Relaxed structures from a DFT study of interstitial O near the interface of HfSiO4 on Si(001)

They can include metastable forms and reference structures, such as a clean host or a free molecule. Learned potentials proposed many of the starting structures, and made any amorphous part.

A periodic cell (H8Hf38O177Si246), relaxed in HSE06:
469
Lattice="10.8885 10.8885 0 -10.8885 10.8885 0 -1.2979 0.0441 32.6726" pbc="T T T"
O 1.175 3.928 0.102
O 3.576 6.815 0.103
O 1.237 14.806 0.064
O 3.631 17.716 0.091
O -1.682 12.299 0.189
O 9.234 12.309 0.167
Si 0.408 16.187 0.316
Si 4.837 16.649 0.437
Si 0.24 5.227 0.474
Si 4.806 5.769 0.456
Si -5.301 10.197 0.461
Si 5.614 10.238 0.472
Si -3.477 8.64 0.648
Si 8.099 13.39 0.635
Si 2.538 7.929 0.744
Si 7.405 8.638 0.661
Si -0.559 11.231 0.713
Si 10.336 11.228 0.709
Si -2.878 13.315 0.655
O -1.131 15.812 0.65
Si 2.568 18.818 0.704
Si 2.255 2.879 0.772
Si 2.287 13.759 0.775
Si -1.572 4.179 1.742
Si -4.444 6.858 1.812
Si 6.412 6.869 1.829
Si -4.483 12.067 1.767
Si 6.479 12.126 1.77
Si 3.822 4.145 1.918
Si -7.061 9.503 1.879
Si 3.826 9.53 1.877
Si -1.72 9.565 1.899
Si 9.172 9.561 1.894
Si -1.8 14.955 1.905
Si 3.849 15.033 1.912
Si 1.124 17.606 2.03
Si 1.024 1.403 2.066
Si 1.09 6.728 2.075
Si 1.013 12.309 2.065
Si -3.008 5.479 3.108
Si -0.35 8.17 3.238
Si -8.443 10.863 3.245
Si 2.444 10.887 3.245
Si -5.734 13.551 3.164
Si 5.189 13.565 3.163
Si -3.116 16.375 3.204
Si -0.346 19.027 3.204
Si -0.327 2.842 3.303
Si -5.772 8.134 3.298
Si 5.096 8.153 3.308
Si -3.06 10.909 3.285
Si 7.844 10.911 3.289
Si -0.332 13.728 3.332
Si 2.488 5.425 3.399
Si 2.505 16.316 3.38
Si 6.554 14.964 4.508
Si -1.711 6.812 4.579
Si -4.403 9.523 4.63
Si 1.059 9.523 4.58
Si 6.486 9.532 4.63
Si -7.111 12.256 4.59
Si -1.697 12.304 4.622
Si 3.793 12.272 4.583
Si 9.208 12.308 4.612
Si -4.405 14.944 4.563
Si -1.718 17.7 4.581
Si 1.054 20.383 4.567
Si 1.063 4.097 4.695
Si 3.795 6.824 4.717
Si 1.074 14.999 4.691
Si 3.808 17.705 4.71
Si -0.3 10.912 5.93
Si 10.596 10.903 5.917
Si 2.422 2.7 5.993
Si 5.165 5.419 5.984
Si -0.328 5.485 5.971
Si -3.039 8.161 5.976
Si 2.397 8.197 6
Si 7.85 8.169 5.977
Si -5.761 10.903 5.968
Si 5.129 10.911 5.968
Si -3.04 13.646 5.981
Si 2.433 13.599 5.986
Si 7.864 13.651 5.968
Si 5.206 16.305 5.95
Si -0.329 16.374 5.97
Si 2.404 19.075 5.993
Si -1.663 4.11 7.339
Si -4.373 6.791 7.349
Si 1.033 6.833 7.331
Si -1.655 9.543 7.291
Si 9.235 9.549 7.289
Si -7.119 9.552 7.344
Si 3.772 9.558 7.345
Si -9.834 12.23 7.335
Si 1.058 12.243 7.333
Si -4.395 12.267 7.316
Si 6.501 12.277 7.307
Si -7.105 14.97 7.327
Si -1.667 14.998 7.338
Si 3.81 14.975 7.306
Si -4.375 17.681 7.349
Si 1.036 17.72 7.328
Si -3.023 10.894 8.648
Si 7.867 10.901 8.645
Si 2.428 16.349 8.641
Si -0.301 2.73 8.684
Si -3.011 5.452 8.724
Si 2.414 5.462 8.655
Si -5.752 8.17 8.689
Si -0.31 8.198 8.678
Si 5.136 8.174 8.689
Si -8.473 10.899 8.719
Si 2.414 10.904 8.716
Si -5.738 13.628 8.68
Si -0.301 13.623 8.684
Si 5.157 13.631 8.676
Si -3.013 16.342 8.723
Si -0.308 19.088 8.673
Si -1.689 1.366 10.024
Si 1.082 4.102 10.023
Si -7.131 6.81 10.038
Si -1.652 6.844 10.048
Si 3.757 6.812 10.039
Si -4.365 9.538 10.031
Si 6.526 9.542 10.028
Si -7.084 12.279 10.035
Si -1.687 12.254 10.021
Si 3.807 12.283 10.031
Si 1.091 14.994 10.015
Si -1.65 17.734 10.044
Si -4.391 4.087 10.066
Si -9.839 9.522 10.058
Si 1.05 9.525 10.057
Si -4.393 14.975 10.064
Si -3.052 2.696 11.417
Si -5.761 5.468 11.402
Si -0.271 5.479 11.368
Si -8.479 8.162 11.426
Si -3.017 8.184 11.42
Si 2.409 8.164 11.426
Si -11.22 10.892 11.373
Si -5.72 10.917 11.379
Si -0.331 10.892 11.373
Si 5.169 10.919 11.377
Si -3.051 13.584 11.414
Si -8.412 13.664 11.385
Si 2.479 13.665 11.382
Si -5.761 16.356 11.401
Si -0.265 16.37 11.361
Si -3.016 19.074 11.417
Si -9.801 12.264 12.626
Si 1.089 12.264 12.623
Si -1.653 15.001 12.65
Si -1.657 4.112 12.656
Si -7.07 9.551 12.71
Si 3.82 9.552 12.709
Si -4.408 6.827 12.758
Si 1.058 6.798 12.81
Si -1.671 9.555 12.791
Si -4.415 12.238 12.833
Si 6.473 12.238 12.834
Si -7.07 15.006 12.817
Si 3.818 15.006 12.817
Si -4.406 17.715 12.754
Si 1.059 17.686 12.81
Si -1.671 20.443 12.79
Si -0.246 2.755 13.92
Si -0.244 13.644 13.917
Si -3.046 5.4 14.034
Si -8.455 10.929 13.993
Si 2.434 10.929 13.992
Si -3.043 16.288 14.029
Si -5.73 8.242 14.131
Si -0.33 8.17 14.146
Si 5.159 8.242 14.129
Si -0.33 19.058 14.146
Si 2.46 5.474 14.192
Si -3.056 10.859 14.199
Si 7.832 10.858 14.198
Si -5.744 13.633 14.228
Si 5.144 13.633 14.229
Si 2.461 16.363 14.193
Si -1.594 1.444 15.275
Si -1.592 12.334 15.274
Si 1.047 4.038 15.399
Si -1.808 6.824 15.415
Si -9.748 9.557 15.375
Si 1.142 9.556 15.375
Si 1.047 14.926 15.398
Si -1.808 17.712 15.414
Si -7.038 6.872 15.534
Si 3.85 6.872 15.532
Si -7.227 12.273 15.489
Si 3.661 12.271 15.489
Si -4.291 4.072 15.56
Si -4.288 14.96 15.557
Si -4.377 9.487 15.673
Si 6.513 9.484 15.671
Si -0.505 5.303 16.566
Si -11.031 11.077 16.567
Si -0.142 11.077 16.567
Si -0.504 16.192 16.564
Si -5.268 5.876 16.693
Si -5.268 16.762 16.691
Si -2.537 2.967 16.785
Si -8.158 8.532 16.805
Si 2.731 8.531 16.805
Si -6.001 10.792 16.812
Si 4.888 10.789 16.809
Si -2.535 13.855 16.785
Si -3.566 7.543 16.877
Si -8.891 13.326 16.863
Si 1.998 13.326 16.863
Si -3.566 18.428 16.876
O -1.53 4.2 17.22
O -1.529 15.089 17.219
O -9.996 12.15 17.312
O 0.892 12.15 17.312
O 3.834 9.648 17.506
O -7.056 9.651 17.508
H -0.908 10.336 17.597
H -0.908 21.223 17.598
O 0.305 6.18 17.663
O 0.305 17.07 17.66
O -2.689 2.062 18.101
H -5.651 5.513 18.079
O -5.539 11.701 18.102
O 5.351 11.696 18.099
O -2.686 12.951 18.101
H -5.651 16.397 18.076
O -8.817 8.209 18.265
O 2.072 8.207 18.265
O -8.543 13.854 18.349
O 2.347 13.854 18.348
O -3.252 7.542 18.486
O -3.252 18.423 18.485
Hf 0.589 7.167 19.294
Hf 0.586 18.057 19.293
O -7.731 11.544 19.621
O 3.158 11.542 19.617
Si -6.1 11.896 19.601
Si 4.788 11.894 19.596
O -0.964 8.567 19.764
O -11.209 11.346 19.825
O -0.316 11.346 19.826
O -0.968 19.454 19.763
Hf -7.692 9.428 19.878
Hf 3.201 9.425 19.884
Hf -2.053 1.733 19.953
O -1.072 5.893 20.008
Hf -2.049 12.623 19.953
Hf -9.361 13.005 19.99
Hf 1.529 13.002 19.989
O -1.07 16.78 20.008
O -6.737 7.746 20.064
O 4.155 7.741 20.062
O -0.113 3.268 20.153
O -5.796 13.347 20.215
O 5.093 13.348 20.204
O -0.109 14.156 20.155
O 4.344 15.953 20.239
O 1.957 6.26 20.305
O -9.615 9.229 20.32
O 1.277 9.227 20.32
O -3.381 11.294 20.305
O 7.507 11.288 20.302
O -6.541 15.95 20.251
O 1.954 17.15 20.304
Hf -2.638 7.304 20.353
Hf -2.641 18.185 20.354
O -2.556 3.649 20.451
Si -0.221 9.851 20.495
O 5.204 10.548 20.468
O -5.682 10.551 20.47
O -2.552 14.537 20.453
Si -0.226 20.739 20.493
Si -1.169 4.399 20.722
Si 3.523 6.386 20.72
Si -1.164 15.287 20.725
Si 3.52 17.275 20.716
Si -6.631 14.522 21.002
Si 4.259 14.524 20.99
O -8.171 14.078 21.085
O 2.72 14.077 21.081
O -3.286 9 21.265
O 7.596 8.992 21.261
Si -4.261 10.375 21.439
Si 6.624 10.369 21.436
O -3.824 6.245 21.655
O -3.826 17.125 21.658
O -9.496 11.849 21.881
O 1.396 11.849 21.883
O -7.714 9.775 22.045
O 3.174 9.769 22.047
O -1.556 1.664 22.102
O -0.607 9.914 22.055
O -1.55 12.551 22.103
O -0.613 20.802 22.053
O -0.922 4.744 22.293
O -7.262 6.604 22.293
O 3.627 6.606 22.296
O -1.587 7.373 22.342
O -0.916 15.635 22.296
O -1.589 18.258 22.34
O -5.972 14.775 22.494
O 4.926 14.778 22.477
O -5.141 9.256 22.602
O 5.743 9.252 22.602
Si -8.219 11.194 22.708
Si 2.673 11.191 22.708
O -3.963 11.462 22.656
O 6.923 11.456 22.652
O 3.84 12.245 22.914
O -7.061 12.255 22.928
Si -2.858 12.563 23.121
Si 8.025 12.558 23.119
Si -1.217 6.05 23.215
Hf -3.53 8.017 23.188
Si -1.217 16.939 23.217
Hf -3.535 18.898 23.185
Hf -4.318 5.051 23.318
Hf -6.747 8.207 23.322
Hf 4.141 8.204 23.333
Hf -11.068 11.287 23.305
Hf -0.176 11.29 23.307
Hf -4.318 15.932 23.326
O -3.555 3.104 23.367
O -3.534 14.005 23.365
O -5.14 6.973 23.882
O 5.746 6.97 23.889
O -2.626 5.91 24.047
O -8.788 8 24.033
O 2.097 7.999 24.031
O -2.626 16.8 24.049
O -9.04 10.906 24.088
O 1.854 10.906 24.09
O 0.057 6.197 24.171
Hf -6.322 13.589 24.2
Hf 4.607 13.572 24.175
O 0.055 17.093 24.175
O -1.97 11.891 24.347
O 8.916 11.887 24.344
O -3.025 9.139 24.662
O 7.864 9.135 24.654
Si 1.348 6.829 24.884
O -0.228 10.039 24.949
Si 1.353 17.715 24.885
O -0.227 20.922 24.946
O -5.217 12.223 25.027
O 5.685 12.193 25.015
O -5.24 4.392 25.152
O 2.445 5.679 25.225
O -6.907 9.235 25.161
O 3.972 9.222 25.18
O -5.257 15.278 25.162
O 2.45 16.562 25.213
O -7.875 14.024 25.334
O 3.047 14.017 25.293
Hf -9.141 9.447 25.717
Hf 1.744 9.445 25.722
Hf -2.019 10.329 25.799
Hf 8.868 10.321 25.791
Si 2.537 4.406 26.219
O 0.96 7.693 26.193
Si 2.557 15.274 26.186
O 0.972 18.579 26.198
Si -4.969 12.007 26.583
Si 5.923 11.989 26.574
Si -6.355 9.294 26.685
Si 4.521 9.291 26.707
O -1.052 1.191 26.95
O 1.084 4.292 26.945
O -3.436 11.577 26.915
O 7.453 11.555 26.91
O 1.101 15.128 26.899
O -1.054 12.07 26.962
O -5.239 8.184 27.058
O 5.647 8.191 27.081
O -5.821 10.753 27.084
O 5.052 10.756 27.089
Hf -5.151 4.431 27.198
O 1.2 10.643 27.209
O -9.682 10.659 27.198
Hf -5.161 15.329 27.211
O -5.235 13.401 27.317
O 5.674 13.393 27.294
O -1.895 9.189 27.413
O 3.62 15.486 27.424
O -1.903 20.07 27.403
O -7.724 9.131 27.512
O 3.156 9.123 27.538
O -7.285 15.508 27.452
O -3.24 4.737 27.736
O -3.244 15.634 27.707
Si -10.673 11.686 27.816
Si 0.211 11.669 27.829
O -9.747 12.92 28.398
O 1.133 12.904 28.408
O -5.69 6.154 28.629
Si -5.086 7.664 28.61
Si 5.798 7.669 28.632
O -5.695 17.048 28.645
Hf -2.474 12.004 28.679
Hf 8.417 12.003 28.665
Hf 0.619 14.995 28.742
Hf 0.611 4.115 28.787
O -1.305 3.227 28.881
Si -2.409 8.909 28.908
O -1.301 14.124 28.855
Si -2.211 15.52 28.946
Si -2.412 19.803 28.902
Si -2.228 4.613 28.987
O -3.505 7.703 28.99
O -0.882 16.523 28.976
O -3.507 18.599 29.004
O -0.91 5.623 29.073
O 3.528 11.737 29.101
O -7.346 11.752 29.083
O -11.47 11.218 29.181
O -0.588 11.2 29.192
O -3.041 10.285 29.464
O 7.851 10.291 29.459
O 5.285 14.705 29.537
O 1.687 16.631 29.524
O -5.981 8.576 29.575
O 4.898 8.571 29.601
Si -8.579 12.6 29.584
Si 2.299 12.592 29.6
O -5.6 14.728 29.574
Hf 3.7 5.049 29.719
O 1.626 5.729 29.657
Hf -7.524 9.798 29.66
Hf 3.344 9.783 29.693
Hf 3.705 15.925 29.69
O -1.091 8.518 29.837
O -3.676 12.994 29.805
O 7.203 12.976 29.792
O -1.077 19.435 29.811
O -9.277 8.816 29.859
O 1.602 8.796 29.945
O -8.472 14.21 29.894
O 2.407 14.207 29.891
Hf 0.292 17.982 30.247
O -3.148 4.563 30.33
O -3.124 15.478 30.293
Si -4.315 3.408 30.431
Hf 0.178 7.026 30.416
Si -4.289 14.326 30.447
O -9.316 11.585 30.616
O 1.558 11.576 30.631
Hf -10.704 10.134 30.755
Hf 0.179 10.114 30.763
O 3.96 5.39 31.613
O -7.07 10.23 31.578
O 3.833 10.252 31.596
O 3.971 16.265 31.587
O -0.679 17 31.595
O -0.934 6.1 31.745
H -4.349 8.281 31.953
H 6.522 8.268 31.967
O -4.728 14.107 31.98
O 6.132 14.085 31.962
O 0.49 19.354 32.017
O 0.403 8.436 32.076
O -11.939 10.793 32.068
O -1.059 10.799 32.072
H -9.236 13.111 32.347
H 1.705 13.063 32.389
